DFT results

| compound | symmetry | theory | result |
|---|---|---|---|
| Li$_{2}$NbOsO$_{6}$ | No. 148 | MACE-MPA-0 (machine-learned potential) | Voigt–Reuss–Hill shear modulus 68.03 GPa; polycrystalline Young's modulus (Hill) 173.7 GPa; elastic constant C$_{11}$ 217.4 GPa; elastic constant C$_{12}$ 67.60 GPa; elastic constant C$_{13}$ 97.53 GPa; elastic constant C$_{33}$ 205.9 GPa |
| Ga4Sb3Bi | Amm2 | PET-OMAD-S (machine-learned potential) | Voigt–Reuss–Hill shear modulus 23.39 GPa; polycrystalline Young's modulus (Hill) 59.95 GPa; energy relative to the P$\bar{4}$m2 phase 1.11 meV/atom |